r²SCAN+rVV10 predicts that an isolated Rh adatom at the A-type step (square microfacet) of Zn(0001) (remark: this method missed its lab check on metal adatoms; one such structure, met by chance) has an adsorption energy relative to the gas-phase atom after incorporation into or restructuring of the surface of -5.907 eV.

r²SCAN+rVV10 predicts that a single Pd adatom on bare Si(100), with buckled dimers (p(2×2)) (remark: this method missed its lab check on metal adatoms; one such structure, met by chance) has an adsorption energy relative to the gas-phase atom after incorporation into or restructuring of the surface of -5.013 eV.

DFT-PBEsol predicts that an isolated Ru adatom on Pt(111) covered with 0.25 ML of Cl (remark: the same calculation in r2SCAN+rVV10 missed its lab check on metal adatoms; a lower site may have been missed; functionals disagree on its spin; the clean slab's structure differs between functionals; the added element's arrangement is assumed; one such structure, met by chance) has an adsorption energy relative to the gas-phase atom after incorporation into or restructuring of the surface of -6.997 eV.

r²SCAN+rVV10 gives an isolated Co adatom on Al(111) with 25% Ge in the top layer (remark: this method missed its lab check on metal adatoms; functionals disagree on its spin; the added element's arrangement is assumed; one such structure, met by chance) an adsorption energy relative to the gas-phase atom after incorporation into or restructuring of the surface of -5.425 eV.